Simulation summary

[r²SCAN] CoGeSc (P4/nmm, No. 129): reflectivity for light of wavelength 450 nm = 44 %, reflectivity for light of wavelength 550 nm = 45 %, reflectivity for light of wavelength 633 nm = 48 %, reflectivity for light of wavelength 650 nm = 49 %